{"formula": "amorphous Al2O3 surface with an OH density of 7.2 nm⁻²", "case": "reaction O-H* + MoCl5 → O-MoCl4* + HCl at a full inhibitor layer of aniline (bound by aniline + OH* → C6H6N* + H2O; 4.5 per nm²), less one molecule per cell,, surface cell area 1.11 nm²", "xc": "optB88-vdW//r²SCAN+rVV10", "remark": "not checked against measurements; a surface atom is drawn up, over an unknown barrier; an unconfirmed saddle; one patch of a glass that a learned potential made; the slab has a lower form", "ΔETS (vs. separated reactants) [eV]": 1.03, "reaction barrier from the adsorbed state [eV]": 1.88, "inhibitor-induced shift in transition-state energy (inhibited minus uninhibited surface, each at its best site) [eV]": 2.26}
{"formula": "gas-phase TS connecting the reactants WCl5 and cyclo[NHSiH2NHSiH2] with the product W(NHSiH2NHSiH2Cl)Cl4", "case": "doublet path; second reactant: a molecular model of a silazane ring of two Si; surface modeled: silicon nitride", "xc": "ωB97X-D3(BJ)", "magnitude of the imaginary vibrational frequency [cm-1]": 122, "total Hirshfeld charge of the reactant 1 fragment [e]": -0.03, "spin density summed over the first reactant's atoms": 0.99}
{"formula": "bare Ru(0001)", "case": "reaction HfCp(NMe2)3 → Hf(C5H5)(NMe2)2* + NMe2* (HfCp(NMe2)3 = (cyclopentadienyl)tris(dimethylamido)hafnium) at a full inhibitor layer of trimethylamine (bound by NMe3 → C3H8N* + ½ H2; 3.2 per nm²), less one molecule per cell,, 1.57 nm² cell", "xc": "r²SCAN+rVV10", "remark": "not checked against measurements; the inhibitors move aside, over an unknown barrier", "ΔE, separated reactants → adsorbed products [eV]": 0.68}
{"formula": "bare Mo(110)", "case": "C atom (bonded to H and 2 N) of intact adsorbed 1,2,4-triazole, coverage 0.89 per nm²", "xc": "RPBE ΔSCF on r²SCAN+rVV10 geometries", "remark": "its lab check passed, but had no case like this", "C 1s core-level binding energy (CLBE, Fermi-level reference, aligned to one measured peak) [eV]": 285.72}